Calculated properties

formula  case  theory  remark  result
germanium vacancy close to the Ge(001)/Al2O3 interface  Al2O3/Ge(001) interface 1 at the upper face of the Ge, 3.3 Å deep in Ge, site with Ge coordination number 4  hybrid DFT (HSE06)  one site in one model; one charge is only metastable; not converged with the cell's size; this method missed its lab check  thermodynamic transition level ε(-3/-4) relative to the valence band maximum of amorphous Al2O3 3.27 eV; (-3/-4) charge transition level below the CBM of amorphous Al2O3 2.17 eV
amorphous In-Ga oxide (In:Ga = 1:1)  O atom (neighbours Ga at 1.83 Å (which has 5 O), Ga at 1.88 Å (5 O), Ga at 1.99 Å (6 O); 2.65 Å from the defect) at interstitial H (charge -1; as H on metal; nearest metals Ga at 1.5 Å, In at 2.3 Å, Ga at 3.2 Å, In at 3.3 Å and Ga at 3.3 Å)  r2SCAN ΔSCF  not checked against measurements; a learned potential made the glass; usually not the lowest form at this charge; without the cell's charged background, about 0.2 eV higher per unit of positive charge  O 1s core-level shift (CLS) from the mean O binding energy in the pristine film 0.31 eV